DFT results

At the PBEsol level, Zr3Cd2 (I4/mmm) shows a net magnetic moment μ of 0.00 μ_B/atom.